First-principles data

## non-crystalline In–Ga–Zn oxide with [In]:[Ga]:[Zn] = 2:1:2, O atom (bonded to 3 In and 1 Zn; 3.01 Å from the defect) at an O vacancy with one H 2.9 Å away (charge -1; as H on metal; the missing O was bonded to 2 Ga and 1 Zn; the metals nearest to the vacant site are In at 2.1 Å, In at 2.1 Å, Zn at 2.2 Å, Zn at 3.3 Å and Ga at 3.4 Å)
r²SCAN results
remark: not checked against measurements; a learned potential made the glass; it may ionize in a larger cell; metals trap two of the electrons, and in HSE06 such forms are almost never as stable as charge +1; includes a lasting rearrangement of the glass; without the cell's charged background, about 0.2 eV higher per unit of positive charge; with the core hole its sign may differ
initial-state O 1s core-level binding energy shift relative to the O average in the defect-free film: 0.07 eV
change in the atom's initial-state O 1s binding energy on introducing the defect: 0.22 eV